compound, case, functional, remark, molecular adsorption energy (negative if bound) [eV]
"methylated a-SiO2 representing SiOCH, with surface densities of 2.8 nm⁻² for Si-CH3 and 1.4 nm⁻² for OH", "Si2Cl6 adsorbed, 1.45 nm² surface unit cell", r²SCAN+rVV10, not checked against measurements; one patch of a glass that a learned potential made; the slab may have a lower form, -0.54